zirconium trialuminide [I4/mmm], random substitution of zirconium by aluminum, D0_23 structure, 12.0 defects per 100 lattice sites, i.e. 48% of the Zr sublattice
functional: PBEsol
shortest distance from Zr to the nearest Zr: 3.87 Å
shortest distance from Zr to the nearest Al: 2.75 Å
shortest distance from Al to the nearest Al: 2.74 Å